First-principles data

When Zr4ZnO2 (P21/m, No. 11) is calculated with r2SCAN+D3(BJ)-ATM, the DOS near EF (about ±0.4 eV) is 0.461 states/eV per atom. We ran DFT (PBEsol) on magnesium-site zinc (site 3 of 3) in Mg5In (C2/m, No. 12) (1 in every 45 substituted) (remark: doubtful) and found that its DOS near EF (about ±0.4 eV) is 0.394 states/eV per atom. When nickel-site cobalt in GdNiP (P63/mmc, No. 194) (1 in every 12 substituted) is calculated with DFT (PBEsol), the DOS near EF (about ±0.4 eV) is 0.524 states/eV per atom, the spin polarization near the Fermi level is 10.56 %, the M_tot per cell is 85.62 Bohr magnetons and the maximum spin magnetic moment on a single atom is 7.018 Bohr magnetons. When Co substituting for Cr in L12 CrPd3 (Pm-3m) (1 in 8) is calculated with DFT (r2SCAN), the DOS near EF (about ±0.4 eV) is 1.044 states/eV per atom, the spin polarization near the Fermi level is 8.99 % and the maximum spin magnetic moment on a single atom is 3.559 Bohr magnetons. When tungsten-site bismuth in alpha-WP2 (1 in every 12 substituted) is calculated with hybrid DFT (HSE06), the DOS near EF (about ±0.4 eV) is 0.256 states/eV per atom. We ran DFT (r2SCAN) on nickel-site copper (next to 9 Ni and 3 Pd) in Co4Pd3Ni3 (P3m1, No. 156) (dopant: Cu, 11.1%) and found that its DOS near EF (about ±0.4 eV) is 0.962 states/eV per atom, its spin polarization near the Fermi level is -67.87 %, its M_tot per cell is 31.92 Bohr magnetons and its maximum spin magnetic moment on a single atom is 2.121 Bohr magnetons. When In2Al4N3P3 (P1, No. 1) is calculated with DFT (r2SCAN), the DOS near EF (about ±0.4 eV) is 0.083 states/eV per atom. When HfCoSi (Pnma, No. 62) is calculated with DFT-LDA, the DOS near EF (about ±0.4 eV) is 0.691 states/eV per atom. We ran DFT-LDA on IrCo2Ga (F-43m, No. 216) and found that its DOS near EF (about ±0.4 eV) is 1.228 states/eV per atom, its spin polarization near the Fermi level is -60.91 % and its maximum spin magnetic moment on a single atom is 1.589 Bohr magnetons. When silicon-site arsenic (site 7 of 11) in Si11C3 (Cm, No. 8) (1 in every 33 substituted) is calculated with DFT (PBEsol), the DOS near EF (about ±0.4 eV) is 0.198 states/eV per atom. We ran HISS on scandium-site magnesium in SrScSb (P4/nmm, No. 129) (1 in every 8 substituted) and found that its DOS near EF (about ±0.4 eV) is 0.500 states/eV per atom. When a neutral vacancy on the antimony sublattice in Ti6CoSb2 (P-62m, No. 189) (27-site supercell) is calculated with DFT (PBEsol), the DOS near EF (about ±0.4 eV) is 1.169 states/eV per atom. We ran optB88-vdW on niobium-site molybdenum (next to 4 Ge, 4 Nb, 4 Ni and 1 Si) in ordered NbNiGe0.5Si0.5 (P4mm, No. 99) (1 in every 8 substituted) and found that its DOS near EF (about ±0.4 eV) is 0.699 states/eV per atom. We ran DFT (r2SCAN) on iridium-site iron in Zr3Ti2Ir3 (P63/mcm, No. 193) (dopant: Fe, 16.7%) and found that its DOS near EF (about ±0.4 eV) is 0.946 states/eV per atom. When a neutral Ag interstitial in CaLa2Ag6 (P6/mmm) (27-atom cell) is calculated with optB88-vdW, the DOS near EF (about ±0.4 eV) is 0.654 states/eV per atom. We ran N12 on CoSi4 (I4/mmm, No. 139) and found that its DOS near EF (about ±0.4 eV) is 0.249 states/eV per atom. We ran OFR2 on a neutral vacancy on the rhodium sublattice in PdRh2Se4 (I41/amd, No. 141) (28-site supercell) and found that its DOS near EF (about ±0.4 eV) is 0.598 states/eV per atom. When silicon-site aluminum (next to 2 Ni) in HfPt2NiSi4 (Pm, No. 6) (1 in every 16 substituted) is calculated with vdW-DF2, the DOS near EF (about ±0.4 eV) is 0.369 states/eV per atom. When Zr5GaCdIn (Ima2, No. 46) is calculated with TM, the DOS near EF (about ±0.4 eV) is 1.170 states/eV per atom. Experimentally, UPd2Al3 (P6/mmm) has an ordered moment of 0.85 μB (hexagonal, for U). We ran DFT (PBEsol) on UPd2Al3 (P6/mmm, No. 191) (remark: not the ground state) and found that its DOS near EF (about ±0.4 eV) is 1.317 states/eV per atom, its spin polarization near the Fermi level is 64.41 % and its maximum spin magnetic moment on a single atom is 1.938 Bohr magnetons. We ran HSE12 on a neutral Mg vacancy (site 4 of 5) in Mg14AgIn (P4/mmm) (32-atom cell) and found that its DOS near EF (about ±0.4 eV) is 0.384 states/eV per atom. When a neutral vacancy on the tantalum sublattice in TaMnPt2 (P4/mmm, No. 123) (32-site supercell) is calculated with DFT (PBEsol), the DOS near EF (about ±0.4 eV) is 0.527 states/eV per atom, the spin polarization near the Fermi level is -37.31 %, the M_tot per cell is 19.47 Bohr magnetons and the maximum spin magnetic moment on a single atom is 3.083 Bohr magnetons. When Sn substituting for Ge (3-fold site) in Ca3Pt2Rh2Ge4 (C2/m) (1 in 12) is calculated with DFT (r2SCAN), the DOS near EF (about ±0.4 eV) is 0.382 states/eV per atom. We ran hybrid DFT (HSE06) on Ge substituting for Sn in RhSn2 (I4/mcm) (1 in 16) and found that its DOS near EF (about ±0.4 eV) is 0.301 states/eV per atom. When Ba2Pd6BAs (C2/m, No. 12) is calculated with DFT-LDA, the DOS near EF (about ±0.4 eV) is 0.511 states/eV per atom. When a neutral As vacancy (site 2 of 4) in Ta3MoAs4P4 (Cm) (36-atom cell) is calculated with optB88-vdW, the DOS near EF (about ±0.4 eV) is 0.249 states/eV per atom. When aluminum-site gallium in B2 PdAl (1 in every 16 substituted) is calculated with optB88-vdW, the DOS near EF (about ±0.4 eV) is 0.335 states/eV per atom. We ran hybrid DFT (HSE06) on Ni4AuAgIn6 (P2/m, No. 10) and found that its DOS near EF (about ±0.4 eV) is 0.348 states/eV per atom. We ran hybrid DFT (HSE06) on Sc6ZrSe8 (I4/mmm) and found that its DOS near EF (about ±0.4 eV) is 0.468 states/eV per atom. We ran OFR2 on Nb2Rh2In (I4/mmm, No. 139) (remark: doubtful: the average over energy may be far from the value at the Fermi level itself, and can even change the other way) and found that its DOS near EF (about ±0.4 eV) is 0.818 states/eV per atom. We ran DFT-LDA on neutral indium on the gold site (next to 1 Bi, 6 In and 1 Sn) in Au2In2SnBi (R3m, No. 160) (24-site supercell) and found that its DOS near EF (about ±0.4 eV) is 0.421 states/eV per atom. We ran DFT (PBEsol) on a neutral vacancy on the nickel sublattice in NiGeP3 (Cc, No. 9) (30-site supercell) and found that its DOS near EF (about ±0.4 eV) is 0.273 states/eV per atom.